First-principles data

## monoclinic Pt$_2$Rh$_2$Ti$_3$ [C2/m], Fe incorporated on the Pt sublattice (Fe$_{\mathrm{Pt}}$), 1 in 8
r2SCAN+rVV10 results
density of states within about 0.4 eV of the Fermi level: 0.688 states/eV per atom

## tetragonal AlO$_6$TaTi (100) surface [P4$_2$nm], 6.9 Å film
GGA-PBEsol results
ionization energy: 7.85 eV

## orthorhombic AgBi$_3$Br$_2$O$_4$ (110) surface [Amm2], 7.8 Å film
GGA-PBEsol results
electron affinity: 3.46 eV

## tetragonal AgBa$_2$ (101) surface [I4/mmm], 11.7 Å film
N12 results
remark: doubtful: it includes the strain energy of another functional's geometry
surface energy: 0.56 J/m2

## monoclinic S$_4$SnTe [C2/m], two-dimensional (2D) nanosheet, 1 layer
r2SCAN+D3(BJ)-ATM+SOC results
electron affinity: 5.07 eV

## trigonal Co$_3$NiPt$_2$Si$_3$ [P3m1]
GGA-PBEsol results
elastic constant C33: 290.2 GPa
elastic constant C44: 88.82 GPa
Poisson's ratio (Hill average): 0.341
longitudinal speed of sound in a polycrystal: 5.573 km/s
transverse speed of sound in a polycrystal: 2.735 km/s
elastic Debye temperature: 389.1 K

## InSiTe$_3$, two-dimensional (2D) nanosheet
PBEsol+D3(BJ) results
calculated band gap: 0.84 eV

## CoC$_4$N$_2$H$_4$Cl$_2$, neutral C-on-Cl antisite (C$_{\mathrm{Cl}}$) in a sheet, 26-atom cell
DFT-LDA results
remark: doubtful
electron affinity: 3.88 eV

## monoclinic SSeSiSn$_2$Te$_2$ [Cm]
HSE06 hybrid DFT results
calculated band gap: 1.04 eV

## NbIrB3 [Cmcm], (001) surface, 4.7 Å film
GGA-PBEsol results
density of states within about 0.2 eV of the Fermi level: 0.542 states/eV per atom

## monoclinic Ga$_2$InPSb$_2$ (010) surface [Cm], 4.2 Å film
DFT-LDA results
ionization energy: 5.06 eV

## monoclinic Sn$_2$SrZn [P2$_1$/m]
HISS results
density of states within about 0.2 eV of the Fermi level: 0.191 states/eV per atom

## rhombohedral HgK$_4$P$_2$ (11$\bar{2}$0) surface [R$\bar{3}$m], 8.4 Å film
GGA-PBEsol results
ionization energy: 2.82 eV

## trigonal HfNbS$_6$Zr [P312], two-dimensional (2D) nanosheet, 1 layer
vdW-DF-cx results
work function: 5.52 eV

## monoclinic Al$_6$As$_5$P [C2]
HSE06 hybrid DFT results
lattice constant a: 12.63 Å
lattice constant b: 5.646 Å
lattice constant c: 7.987 Å
density: 3.489 g/cm³
mean distance to the nearest neighbour: 2.425 Å
β of the conventional cell: 108.4 °

## monoclinic AuCrPd$_3$ (001) surface [C2/c], 4.5 Å film
GGA-PBEsol results
remark: not the ground state
work function: 5.16 eV